Simulation summary

Pt2SSe3, sheet, +1% biaxial strain in its plane by DFT-LDA (remark: doubtful) -> conduction band minimum below the vacuum level 4.3 eV
TaPdGe [P-62m] by GGA-PBEsol -> electronic DOS in a window of about ±0.2 eV centered on the Fermi energy 0.818 states/eV per atom